Task: estimate the GGA-PBEsol result for Zn3Ga2Sn3N8 (P-4).
Answer: K0 156 GPa

Q: What does rVV10 give for HfZr4Se10 (C2/m) (remark: without LO-TO splitting)?
A: The ω_max(Γ) is 235 cm^-1.

Q: What does mBEEF give for substitutional Sn on the Bi site in Pt2BiTe3 (P-3m1) (1 of 6 replaced)?
A: The DOS near EF (about ±0.4 eV) is 0.411 states/eV per atom.

Task: estimate the HSE12s+SOC result for a (11-20)-oriented CaHgBr2 surface (R-3m) (10.4 Å thick layer) (remark: doubtful: the result may owe much to the strain of another method's geometry).
Answer: E_vac − E_CBM 2.40 eV

Q: What does PET-OMat-S (machine-learned potential) give for TiRuPtAl (P4mm)?
A: The C44 is 83.63 GPa, the Poisson's ratio (Voigt–Reuss–Hill average) is 0.324, the polycrystalline longitudinal sound velocity is 5.349 km s⁻¹, the transverse sound velocity vt of the polycrystalline aggregate is 2.730 km s⁻¹ and the elastic-constant Debye temperature TD is 371.7 K.

Task: estimate the GGA-PBEsol result for B substituting for C in Si4CGe3 (P3m1) (1 in 4).
Answer: DOS near EF (about ±0.4 eV) 0.117 states/eV per atom

Task: estimate the GGA-PBEsol result for a (001)-oriented KTlCdSnTe4 surface (I222) (12.7 Å thick layer).
Answer: surface energy 0.19 J m-2

Task: estimate the r²SCAN+D3(BJ) result for a two-dimensional crystal of ZrSeTe (P63mc) (2 monolayers).
Answer: cleavage energy 0.34 J m-2

Task: estimate the r²SCAN result for a (100)-oriented SrAuZnSi2 surface (I-4m2) (6.4 Å thick layer).
Answer: ⟨dNN⟩ 2.608 angstrom, slab thickness between the outermost nuclei 4.586 angstrom and minimum nearest-neighbour distance 2.397 angstrom

Q: What does PET-MAD-S 1.6 (machine-learned potential) give for SnPb7S2Se4Te2 (I4/mmm)?
A: The elastic-constant Debye temperature TD is 174.7 K.

Q: What does WC give for Cs2Ni3Te4 (Fmmm) (remark: doubtful: the gap is so narrow that the bands may be inverted)?
A: The hole effective mass mh* harmonically averaged over directions is 0.899 mₑ.

Q: What does r²SCAN+D3(BJ)-ATM give for Au2In (I4/mcm)?
A: The formation enthalpy is -0.16 eV/atom.

Q: What does r²SCAN give for HfZrTi2N4 (P4mm)?
A: The lattice parameter along the a axis is 3.129 angstrom and the c-axis length is 8.830 angstrom.

Task: estimate the GGA-PBEsol result for Ca2MgS3 (Immm) (remark: without LO-TO splitting).
Answer: ω_max(Γ) 279 cm^-1

Q: What does GGA-PBEsol give for substitutional Zr on the Hf site in HfCo4Al3 (P4/mmm) (1 of 4 replaced)?
A: The DOS near EF (about ±0.4 eV) is 0.595 states/eV per atom, the spin polarisation in the vicinity of the Fermi level is 11.02 %, the total magnetic moment per cell is 2.65 Bohr magnetons and the largest local magnetic moment (spin contribution) is 0.195 Bohr magnetons.

Q: What does r²SCAN+rVV10 give for the (311) surface of Pt3Al (Pm-3m) (3.5 Å film) (remark: doubtful)?
A: The DOS near EF (about ±0.2 eV) is 0.905 states/eV per atom.

Q: What does HSE06+D3 give for a sheet of Sb2S3 (P21/c) (1 layer)?
A: The cleavage energy is 0.22 J m-2.

Task: estimate the r²SCAN result for V2Ru4GaSi (P42/mmc).
Answer: volume per atom 13.1 A^3/atom

Task: estimate the r²SCAN result for Cr2Rh3Zn (P4/mmm).
Answer: magnetic moment 0.96 μ_B/atom

Task: estimate the r²SCAN result for a thin film exposing the (100) face of TiNi2Al5 (~8 Å thick, indexed on the ordered crystal's axes, outermost Al replaced by Pt).
Answer: E_vac − EF 4.73 eV

Task: estimate the r²SCAN+D4 result for the (11-20) surface of Ag3Cu2Al3 (P3m1) (7.1 Å film).
Answer: E_vac − EF 4.30 eV

Q: What does MACE-MPA-0 (machine-learned potential) give for neutral antisite Ta on the W sublattice (site 2 of 2) in Ti2TaW2N5 (P3m1) (40-atom cell, μi = μi(pure element))?
A: The ΔEf is -1.51 eV.

Q: What does GGA-PBEsol give for substitutional Br on the F site (site 2 of 6) in Ba2TiOF6 (Cc) (1 of 24 replaced)?
A: The substitution energy is 3.41 eV.

Q: What does LDA give for Ti4CrN4 (I4/m)?
A: The DOS near EF (about ±0.4 eV) is 0.454 states/eV per atom, the spin polarisation in the vicinity of the Fermi level is -10.07 % and the largest local magnetic moment (spin contribution) is 0.557 Bohr magnetons.